First-principles data

Task: estimate the r²SCAN result for NbRu6Al5 (space group Cmmm).
Answer: energy of formation -0.73 eV/atom

Task: estimate the r²SCAN result for Ni2Pt (space group C2/m, No. 12).
Answer: energy of formation -0.07 eV/atom

Task: estimate the r²SCAN result for La12Ga5Al (space group Immm, No. 71).
Answer: energy of formation -0.42 eV/atom

Task: estimate the r²SCAN result for Mg5PdAu4 (space group P4/mmm, No. 123).
Answer: energy of formation -0.63 eV/atom

Task: estimate the r²SCAN result for Pd3Bi2Te2 (space group C2/m, No. 12).
Answer: energy of formation -0.32 eV/atom

Q: What does r²SCAN give for Ba3InCl3F6 (space group P63/m, No. 176)?
A: The energy of formation is -3.41 eV/atom.

Q: What does r²SCAN give for WFeCo2 (space group Fm-3m, No. 225)?
A: The energy of formation is 0.09 eV/atom.

Task: estimate the r²SCAN result for LaYCo4 (space group Pmmm, No. 47).
Answer: energy of formation -0.04 eV/atom

Q: What does r²SCAN give for MnCo5 (space group P-62m, No. 189)?
A: The energy of formation is 0.09 eV/atom.

Task: estimate the r²SCAN result for MoCoB (space group Pnma, No. 62).
Answer: energy of formation -0.38 eV/atom

Q: What does r²SCAN give for Y2RhIrGe2 (space group Pmc21, No. 26)?
A: The energy of formation is -1.04 eV/atom.

Task: estimate the r2SCAN+U+rVV10 result for CdCo2Br6 (space group C2/m, No. 12).
Answer: energy of formation -0.73 eV/atom